Simulation summary

formula; system; theory; theoretical band gap [eV]
Sn2SSe; sheet, +3.2% uniaxial strain in its plane, at right angles to a shortest lattice vector; HSE06@PBE; 1.45